| Formula | Symmetry | System | Functional | Remark | Result |
|---|---|---|---|---|---|
| rhombohedral MgSiF6 | R-3 | - | r2SCAN+rVV10 | - | calculated band gap 9.1 eV |
| tetragonal ordered Mg0.5Cd0.5Se | P-4m2 | substitutional Cu impurity at the Cd site | r2SCAN+rVV10, against HSE06's band edges | - | acceptor transition level relative to the valence band maximum 1.65 eV; min(ET − EV, EC − ET) for the deepest defect level 0.85 eV; defect PL peak position 0.64 eV; classical capture barrier height in the configuration coordinate diagram 0.49 eV |
| (001) triclinic Ni3Fe2(SeO3)6·2H2O surface | P-1 | - | r2SCAN+U+rVV10 | - | ionization energy 5.9 eV |
| tetragonal Pb7Al16SbTe32 | I422 | - | HSEsol | - | ρ_calc 5.88 g/cm³; energy relative to competing phases 31 meV/atom |
| rhombohedral Al4C3 | R-3m | - | a search for surface states (r2SCAN) | - | calculated surface electronic gap from a semilocal exchange-correlation functional 1.61 eV |
| (100) cubic Pb2ScTaO6 surface | Fm-3m | - | r2SCAN | from the mean of two faces 0.4 eV apart; about 1.0 eV more on a face of like energy; the crystal distorts in a learned potential | electron affinity (semilocal DFT) 2.60 eV; E_vac − E_VBM (semilocal DFT) 5.67 eV |
| BaLaInO4 | Pca21 | (100) surface | the study of adsorption in HSE06 (starting from r2SCAN's structures) | - | fluorine adsorption energy calculated with the HSE06 hybrid functional 0.43 eV |
| monoclinic Cs2In2Sb3 | P21/c | - | r2SCAN+rVV10 | - | formation energy per atom -0.5 eV per atom |
| AgZn2GaS4 | I-42m | - | HSE06 | - | calculated band gap 2.7 eV |
| La4GeSe3 | I4/mmm | face: (0 0 1) | r2SCAN | - | surface energy γ of the (001) face with its energetically favored termination 0.55 J/m^2; work function of the most stable (001) termination 2.34 eV |
| orthorhombic Ba4MnTiO8 | Cmmm | - | r2SCAN+U | - | calculated band gap 1.5 eV |
| (01-12) rhombohedral CoNi surface | R-3m | - | r2SCAN | - | specific surface energy 2.2 J/m^2 |
| AgCd3GaS5 | P1 | - | r2SCAN+rVV10 | - | formation energy per atom -0.7 eV per atom |
| ZnWN2 | P63/mmc | (0001) surface | r2SCAN | may be polar | specific surface energy 1.9 J/m^2 |
| Cu4MnTe4 | I-42m | (112) surface | r2SCAN | - | specific surface energy 0.3 J/m^2 |
| hexagonal Sc4InN3 | P63/mmc | - | HSE06 | - | magnetic moment 0.0 μB per atom |